According to r2SCAN, TiMn4Al3 [No. 166] has a volume of 14 Å³/atom. According to r2SCAN, LuMn2Ge2 [No. 139] has a volume of 17 Å³/atom. At the r2SCAN level, TaCo4Ge4 [No. 186] shows a volume of 14 Å³/atom. According to r2SCAN+rVV10, Na2MgSc2Te5 [C2/m] has a volume of 28 Å³/atom. At the r2SCAN level, LiFeRhSn [No. 216] shows a volume of 15 Å³/atom. According to r2SCAN, Ba2CuTaTe5 [No. 14] has a volume of 37 Å³/atom. According to r2SCAN+rVV10, CuAgBi [P-1] (no spin) has a volume of 21 Å³/atom. According to r2SCAN, NbPdZn2 [Fm-3m] has a volume of 15 Å³/atom.